MACE-MPA-0 (machine-learned potential) gives Ti6Ga2O [Fm-3m] a Hill shear modulus of 46.28 GPa, an E_VRH of 126.1 GPa, an elastic stiffness c11 of 170.2 GPa, an elastic stiffness c12 of 143.7 GPa, an elastic stiffness c44 of 99.43 GPa and a polycrystalline Poisson's ratio ν (Hill average) of 0.362.
DFT (PBEsol) gives Nb5Ag [Cmmm] (+3% uniaxial strain along [100], other dimensions held) a lowest q = 0 optical phonon frequency ν_opt (minus sign if imaginary) of 89.29 cm⁻¹.
SevenNet-l3i5 (machine-learned potential) gives RhLaLi2O4 [P2/m, monoclinic] a compression modulus of 72 GPa.
HISS gives B6PAs3Sb2 [P3m1, trigonal] a calculated E_gap of 1.34 eV.
PET-OMat-S (machine-learned potential) predicts that Fe4AsP [Imma] (remark: not the ground state) has a Hill shear modulus of 55.20 GPa, an E_VRH of 148.0 GPa, a polycrystalline Poisson's ratio ν (Hill average) of 0.341, a longitudinal wave speed cL in a polycrystal of 5.485 km s⁻¹, a S-wave velocity of the polycrystalline material of 2.696 km s⁻¹ and a Debye temperature derived from elastic moduli of 393.7 K.
WC gives LuYLa2O6 [P21/c, monoclinic] a calculated E_gap of 4.22 eV.
DFT (PBEsol) predicts that Ac2ZnO4 [I4/mmm, tetragonal] has a volume of 14.6 Å3/atom.
PBE0 gives arsenopyrite-type FeAsTe a volume of 17.6 Å3/atom.
r2SCAN meta-GGA gives La2O [Cmc21] an a of 3.790 Å, a b of 6.571 Å, a lattice parameter c of 12.53 Å, a ρ of 6.254 g/cm^3, a mean nearest-neighbor separation of 2.572 Å and a mean interatomic distance between oxygen and its 6 nearest neighbouring atoms of 2.574 Å.
WC predicts that InAl3Se4 [Pm-3m, cubic] (+1.6% uniaxial deformation along [110], cell otherwise fixed) has a calculated E_gap of 0.00 eV.
MACE-MPA-0 (machine-learned potential) gives HfSc2PbO6 [R3, rhombohedral] (remark: without LO-TO splitting) an ω_max(Γ) of 611 cm⁻¹.
M05-2X gives Li2SiF6 [P-31m, trigonal] a calculated lowest direct band-gap energy E_dir of 15.46 eV.
WC gives Cu2Ag3V [P4/mmm, tetragonal] (remark: not the ground state; doubtful) a density of states within about 0.2 eV of the Fermi energy of 0.645 states/eV per atom.
BEEF-vdW gives Al6Ga2Co [P-62m, hexagonal] a volume of 16.0 Å3/atom.
HSE06 hybrid DFT gives InGaNSb [P21/m] (remark: doubtful: it includes the strain energy of another functional's geometry) a ΔHf of 0.12 eV per atom.
DFT (PBEsol) gives SnGe4 [R3m, rhombohedral] (uniaxial strain ∥ [0001]: +0.8%) a lowest q = 0 optical phonon frequency ν_opt (minus sign if imaginary) of 36.50 cm⁻¹.